Task: estimate the r2SCAN+rVV10 result for the etch step (*O)3Si(OH) + HF(g) → (*O)2SiF(OH) + *OH (HF breaking the Si-O back bond) on α-cristobalite SiO₂(101) with 4.9 single Si-OH groups per nm² (surface unit cell of 1.63 nm²) (remark: this method missed its lab check on barriers; a higher saddle may lie on the way).
Answer: activation barrier (from the adsorbed state) 1.37 eV, transition-state energy (relative to the separated reactants) 0.65 eV and reverse barrier 0.58 eV

Q: What does RPBE//r2SCAN+rVV10 give for the reaction SiH4(g) → SiH3* + H* (dissociative adsorption) at the two atoms of one dimer (bare Si and bare Si) on clean Si(001)-(2×1) surface (surface cell area 2.36 nm²) (remark: r2SCAN+rVV10 missed its lab check on barriers)?
A: The activation barrier (from the adsorbed state) is 0.28 eV, the transition-state energy (relative to the separated reactants) is 0.29 eV and the reverse barrier is 1.94 eV.